First-principles data

tetragonal Hf4RhHg (space group P4/mmm); DFT-PBEsol; formation energy per atom: -0.41 eV per atom
ZnTaO3 (space group P-1); r²SCAN+rVV10; formation energy per atom: -2.41 eV per atom
orthorhombic Nb4SiTe4 (space group Pbam); DFT-PBEsol; formation energy per atom: -0.64 eV per atom
Co8Si (space group I4/mmm); DFT-r2SCAN; formation energy per atom: -0.05 eV per atom
trigonal CaHf2P3 (space group P-3m1); DFT-r2SCAN; formation energy per atom: -1.45 eV per atom
orthorhombic BiOS (space group Cmce); r²SCAN+rVV10; formation energy per atom: -0.89 eV per atom
monoclinic Ca2Pt2Ga (space group C2/c); DFT-r2SCAN; formation energy per atom: -1.06 eV per atom
monoclinic LiLa(CO3)2 (space group C2/c); r²SCAN+rVV10; formation energy per atom: -2.38 eV per atom
orthorhombic MnFeCo6 (space group Amm2); DFT-r2SCAN; formation energy per atom: -0.11 eV per atom
triclinic Cu3ZnV4O14 (space group P1); r²SCANh; formation energy per atom: -2.01 eV per atom
orthorhombic CoAl4 (space group Cmmm); DFT-r2SCAN; formation energy per atom: -0.23 eV per atom; vs experimental value: CoAl4 (phase not stated): formation enthalpy = -38.5 kcal/mol (298 K)
orthorhombic La3BiO6 (space group Ibca); DFT-HSE06; formation energy per atom: -2.90 eV per atom